Computed values

- unsupported 6-cation-layer (100) slab cleaved from ferroelectric o-ZrO2 (Pca21), polar axis c, 1×2 cell, bare, doped with 1 Y for Zr and 1 interstitial H per 51 Å² cell, dopants in the second cation layer: r2SCAN on r2SCAN+rVV10 geometries (remark: not checked against measurements; the doped film is only metastable; includes a move of the H to the surface) solution energy (taking up bixbyite Y2O3 and H2O and giving off monoclinic ZrO2) -0.762 eV per Y, change on doping in the vacuum-level step (face near the dopants minus far face) -1.39 eV